Simulation summary

W in an interstitial position (W_i) in wurtzite aluminum nitride (space group No. 186) was studied in r2SCAN with HSE06 band edges (remark: a lower state may be missing; spin-orbit coupling matters here, and is left out; less sure for a partly filled d or f shell; an unsure finite-size correction; the host's gap may be too narrow), where its ε(3+/2+) − Ev equals 2.19 eV, its Ec − ε(3+/2+) equals 3.40 eV, its ε(2+/+) − Ev equals 3.00 eV and its Ec − ε(2+/+) equals 2.60 eV. Cu on Hf's site in monoclinic HfO2 (space group P21/c) (net spin 1 μB at charge -2 and 0 μB at charge -3) was studied in HISS (remark: this method missed its lab check), where its ε(2−/3−) − Ev equals 4.97 eV and its Ec − ε(2−/3−) equals 1.61 eV. Si_S defect in a free-standing 2H-MoS2 monolayer was studied in dielectric-dependent range-separated hybrid r2SCAN (remark: such values missed their lab check), where its ε(2+/+) − Ev equals -0.15 eV, its Ec − ε(2+/+) equals 2.90 eV, its (+2/+1) charge transition level relative to the vacuum level equals -6.81 eV, its ε(+/0) − Ev equals 0.29 eV, its donor ionization energy (+/0) equals 2.46 eV and its (+1/0) charge transition level relative to the vacuum level equals -6.37 eV. Ni in an interstitial position (Ni_i) in 4H-silicon carbide (space group No. 186) (total magnetic moment 2 μB for q = +2 and 1 μB for q = +1, metastable configuration at q = +1) was studied in DFT-HSE06, where its ε(2+/+) − Ev equals 0.52 eV and its Ec − ε(2+/+) equals 2.62 eV. A Ge dopant on a Hf site (GeHf) in HZO (space group No. 4) (alloy with an ordered atomic arrangement) was studied in r2SCAN with HSE06 band edges (remark: the host's gap may be too narrow; the carriers probably lie mostly on the host's atoms), where its ε(0/2−) − Ev equals 3.81 eV and its Ec − ε(0/2−) equals 1.90 eV. Within r2SCAN with HSE06 band edges, an Ag dopant on a Zr site (AgZr) in monoclinic zirconia (space group No. 14) (remark: less sure for a partly filled d or f shell; the host's gap may be too narrow) is found to have an ε(−/2−) − Ev of 2.26 eV, an Ec − ε(−/2−) of 2.94 eV, an ε(2−/3−) − Ev of 2.94 eV and an Ec − ε(2−/3−) of 2.26 eV. A vacancy on the Si sublattice (VSi) in zinc-blende GeSi (space group No. 216) (ordered compound, not a random alloy, M_tot(q = +1) = 1 μB, M_tot(q = 0) = 0 μB) was studied in DFT-HSE06 (remark: the spin is unsure), where its ε(+/0) − Ev equals 0.09 eV and its donor ionization energy (+/0) equals 1.00 eV. Within DFT-HSE06, a Fe–Al defect pair (Fe_i–Al_Si) in silicon-I (most favourable atomic arrangement for each defect charge) is found to have an ε(+/0) − Ev of 0.18 eV, a pressure coefficient of ε(+1/0) − EV of -13 meV/GPa and a pressure coefficient of the (+1/0) transition level relative to the conduction band, as depth below the CBM of -5 meV/GPa. Re on Ga's site in InGaZnO4 (space group P2/m) (with its cations ordered, net spin 1 μB at charge +3 and 2 μB at charge +2) was studied in DD-r2SCAN, where its ε(3+/2+) − Ev equals 1.53 eV and its Ec − ε(3+/2+) equals 2.55 eV. Within rev-vdW-DF2, an adsorbed hydrogen atom on a freestanding β-Sb monolayer (remark: such values missed their lab check) is found to have an ε(+/0) − Ev of 0.19 eV, a donor ionization energy (+/0) of 1.03 eV, a (+1/0) charge transition level relative to the vacuum level of -4.77 eV, an acceptor ionization energy (0/−) of 0.94 eV, an Ec − ε(0/−) of 0.28 eV and a (0/-1) charge transition level relative to the vacuum level of -4.01 eV. A Se dopant on a N site (SeN) in beta-silicon nitride (space group No. 176) (N sublattice position coordinated by 3 Si atoms, mean separation 1.74 Å, total spin magnetization 1 μB (charge state -2), 0 μB (charge state -3)) was studied in DD-r2SCAN (remark: it has rearranged away from the named sites; one charge is never the lowest (negative U)), where its ε(2−/3−) − Ev equals 5.15 eV and its Ec − ε(2−/3−) equals 1.80 eV. an Al atom inserted into amorphous HfSiO4 (average of the lowest-energy sites of the cells) was studied in DD-PBE0 on r2SCAN geometries (remark: not checked against measurements; a learned potential made the glass; a charge between them is left out, as it didn't stay on the guest), where its ε(3+/+) − Ev equals 5.11 eV. A Pd dopant on a Si site (PdSi) in α-quartz silica was studied in G₀W₀@r2SCAN + r2SCAN relaxation energies (remark: less sure for a partly filled d or f shell; an unsure finite-size correction; the host's gap may be too narrow; not converged with the cell's size; not checked against measurements), where its ε(3−/4−) − Ev equals 8.80 eV. a single extra Ru atom in B- and P-containing silicate glass (BPSG) with 3 B and 2 P per 14 Si (average of the lowest-energy sites of the cells) was studied in r2SCAN+rVV10 on r2SCAN geometries (remark: not checked against measurements; the glass is a bond-switching model), where its ε(2+/+) − Ev equals 1.61 eV, its ε(+/0) − Ev equals 3.09 eV and its acceptor ionization energy (0/−) equals 3.88 eV. Ni in an interstitial position (Ni_i) in cubic zinc telluride was studied in r2SCAN+rVV10 with HSE06 band edges (remark: a lower state may be missing; spin-orbit coupling matters here, and is left out; less sure for a partly filled d or f shell), where its ε(+/0) − Ev equals 0.71 eV and its donor ionization energy (+/0) equals 1.61 eV. Within DFT-HSE06, a Cd dopant on a Ta site (CdTa) in B-tantalum pentoxide (space group No. 15) (remark: a charge may not be stable; the host's gap is unsure) is found to have an ε(3+/2+) − Ev of 0.87 eV, an Ec − ε(3+/2+) of 3.89 eV, an ε(2+/+) − Ev of 0.98 eV and an Ec − ε(2+/+) of 3.78 eV. Within DFT-HSE06, substitutional Al (AlC) in diamond (carbon) (total spin moment of 2 μB in the +1 charge state and 1 μB in the 0 charge state) is found to have an ε(+/0) − Ev of 0.07 eV and a donor ionization energy (+/0) of 5.23 eV. Within r2SCAN with HSE06 band edges + a hydrogenic model with r2SCAN's band mass, a H dopant on an O site (HO) in anatase (titanium dioxide) (remark: the host's gap is unsure; this method missed its lab check) is found to have an ε(+/0) − Ev of 3.63 eV and a donor ionization energy (+/0) of 0.00 eV. When TiO2 (phase not stated) is measured, the defect level below the conduction band is 20 meV (for H, shallow donor). Cl in an interstitial position (Cl_i) in tetragonal lead titanate was studied in DD-RSH-CAM (remark: a lower state may be missing; the guest may have taken a host atom's site; a charge may not be stable; this method missed its lab check), where its ε(3+/+) − Ev equals 0.02 eV and its Ec − ε(3+/+) equals 3.86 eV. Within DFT-r2SCAN, a vacancy of Hf in HfSiO4 (space group I41/amd) (net spin 2 μB at charge +2 and 1 μB at charge +1, in a metastable form at charge +1) (remark: one charge would lose its carrier to a band; this method missed its lab check) is found to have an ε(2+/+) − Ev of 0.00 eV and an Ec − ε(2+/+) of 6.00 eV. An Os dopant on a Ga site (OsGa) in monoclinic gallium oxide (most favourable atomic arrangement for each defect charge) was studied in DFT-HSE06 (remark: not checked against measurements), where its ε(+/0) − Ev equals 3.39 eV, its pressure coefficient of ε(+1/0) − EV equals 7 meV/GPa and its pressure coefficient of the (+1/0) transition level relative to the conduction band, as depth below the CBM equals 39 meV/GPa. Within DD-RSH-CAM, a Ru dopant on an Al site (RuAl) in Al7N8Sc (space group No. 8) (chemically ordered alloy, 2a site, 4 N neighbors, mean bond length 1.91 Å) (remark: less sure for a partly filled d or f shell) is found to have an ε(−/2−) − Ev of 4.60 eV and an Ec − ε(−/2−) of 1.42 eV. Within DFT-HSE06, a vacancy of Ga next to a vacancy of N in wurtzite GaN (space group P63mc) (net spin 1 μB at charge +1 and 0 μB at charge 0) is found to have an ε(+/0) − Ev of 1.23 eV and a donor ionization energy (+/0) of 1.98 eV. A Sr dopant on an Al site (SrAl) in zinc-blende aluminum arsenide was studied in DD-RSH-CAM (remark: this method missed its lab check), where its acceptor ionization energy (0/−) equals 0.94 eV and its Ec − ε(0/−) equals 1.29 eV. interstitial Si inside the layer in free-standing monolayer 2H-WSe2 was studied in r2SCAN+rVV10 with spin–orbit coupling (remark: the same atoms are lower as another defect; such values missed their lab check), where its ε(+/0) − Ev equals -0.24 eV, its donor ionization energy (+/0) equals 1.65 eV, its (+1/0) charge transition level relative to the vacuum level equals -5.33 eV, its acceptor ionization energy (0/−) equals 1.79 eV, its Ec − ε(0/−) equals -0.38 eV and its (0/-1) charge transition level relative to the vacuum level equals -3.30 eV. A B dopant on an O site (BO) in C-type dysprosium oxide was studied in DD-RSH-CAM (remark: the host's gap may be too wide; 4f levels left out), where its ε(4+/3+) − Ev equals 3.90 eV, its Ec − ε(4+/3+) equals 2.84 eV, its ε(3+/2+) − Ev equals 4.37 eV, its Ec − ε(3+/2+) equals 2.37 eV, its ε(−/3−) − Ev equals 6.38 eV and its Ec − ε(−/3−) equals 0.36 eV. Within DFT-HSE06, an As dopant on a S site (AsS) in zinc-blende ZnS (space group No. 216) (remark: a charge may not be stable; the host's gap may be too narrow; not checked against measurements) is found to have an ε(2+/+) − Ev of 0.07 eV and an Ec − ε(2+/+) of 3.31 eV. Within DD-RSH-CAM, a Ca dopant on a Ga site (CaGa) in ZB gallium arsenide (remark: a lower state may be missing; spin-orbit coupling matters here, and is left out; may be too deep; a less sure level; this method missed its lab check) is found to have an ε(+/0) − Ev of 0.12 eV and a donor ionization energy (+/0) of 1.45 eV. As in an interstitial position (As_i) in h-boron nitride (space group No. 194) was studied in G₀W₀@r2SCAN + r2SCAN+rVV10 relaxation energies (remark: a lower state may be missing; a charge may not be stable; an unsure finite-size correction; the host's gap may be too narrow; not converged with the cell's size; not checked against measurements), where its ε(3+/2+) − Ev equals 0.38 eV. Within HSE06 on r2SCAN geometries, an Cu atom inserted into amorphous Si4O5N2 (average of the lowest-energy sites of the cells) (remark: not checked against measurements; a learned potential made the glass) is found to have an ε(2+/+) − Ev of 0.18 eV. Within HSE06 on r2SCAN geometries, an extra Pb atom in amorphous Al2O3 (mean over cells' lowest sites) (remark: not checked against measurements; a learned potential made the glass; charge or spin leaves the guest in some cells) is found to have an ε(2+/0) − Ev of 3.73 eV. Within DFT-r2SCAN, N on O's site in amorphous In-Ga-Zn oxide (In:Ga:Zn = 3:2:1) (at an O site originally bonded to Ga at 1.85 Å, Ga at 1.88 Å, In at 2.20 Å) (remark: a learned potential made the glass; not checked against measurements, and a related check on crystals missed; one site in one model) is found to have an ε(+/−) − Ev of 0.87 eV.